First-principles data

Crystal & Symmetry & lab value & Method & Result \\
\hline
LaNi2Cu2Al & Cmmm & - & r2SCAN & density 7.34 g/cm³; energy above competing phases 32 meV/atom; cohesive energy 4.44 eV/atom; states at Fermi level 0.58 per eV per atom \\
MgPdIn₃ & #14 & - & r2SCAN+rVV10 & density 7.60 g/cm³; energy above competing phases 26 meV/atom; cohesive energy 3.17 eV/atom; states at Fermi level 0.38 per eV per atom \\
Ti4C3N & Pm-3m & - & r2SCAN & density 5.04 g/cm³; energy above competing phases -2 meV/atom; cohesive energy 7.05 eV/atom; states at Fermi level 0.21 per eV per atom \\
PbSn(BO₃)₂ & #148 & - & r2SCAN+rVV10 & density 6.15 g/cm³; energy above competing phases 10 meV/atom; cohesive energy 5.82 eV/atom \\
PaZr₂ & #63 & - & r2SCAN+rVV10 & density 9.79 g/cm³; energy above competing phases 43 meV/atom; cohesive energy 6.23 eV/atom; states at Fermi level 1.13 per eV per atom \\
Mg3In2Se6 & R-3m & - & r2SCAN+rVV10 & density 4.77 g/cm³; energy above competing phases 13 meV/atom; cohesive energy 3.56 eV/atom \\
Cd16Be7SnO24 & Pm & - & r2SCANh & density 6.53 g/cm³; energy above competing phases 124 meV/atom \\
Nd₃Ni₂Ga₃ & #63 & - & r2SCAN & density 7.56 g/cm³; energy above competing phases 36 meV/atom; states at Fermi level 0.79 per eV per atom \\
In₄SbTe₃ & #139 & - & r2SCAN & density 6.76 g/cm³; energy above competing phases 87 meV/atom; cohesive energy 2.70 eV/atom; states at Fermi level 0.34 per eV per atom \\
antiperovskite Ti3InC & Pm-3m & - & r2SCAN & density 5.93 g/cm³; energy above competing phases -10 meV/atom; cohesive energy 5.46 eV/atom; states at Fermi level 0.63 per eV per atom \\
ErFe₂Si₂ & #139 & - & r2SCAN & density 7.28 g/cm³; energy above competing phases -50 meV/atom; states at Fermi level 0.28 per eV per atom \\
defect chalcopyrite ZnGa2S4 & I-4 & density 3.8 g/cm³ (thiogallate) & r2SCAN & density 3.77 g/cm³; energy above competing phases -30 meV/atom; cohesive energy 3.58 eV/atom \\
DyCu₂Si₂ & #139 & - & r2SCAN & density 7.42 g/cm³; energy above competing phases -122 meV/atom; states at Fermi level 0.23 per eV per atom \\
Li2BaMg3 & P6/mmm & - & r2SCAN+rVV10 & density 2.21 g/cm³; energy above competing phases 38 meV/atom; cohesive energy 1.85 eV/atom; states at Fermi level 0.59 per eV per atom \\
LiGa5 & P6/mmm & - & r2SCAN+rVV10 & density 5.21 g/cm³; cohesive energy 2.73 eV/atom; states at Fermi level 0.397 per eV per atom \\
Cu₆SnWS₈ & #115 & Cu6SnWS8 (kiddcreekite, F-43m): density 4.88 g/cm³ (calculated from X-ray cell) & r2SCAN & density 5.21 g/cm³; energy above competing phases 51 meV/atom; cohesive energy 4.08 eV/atom \\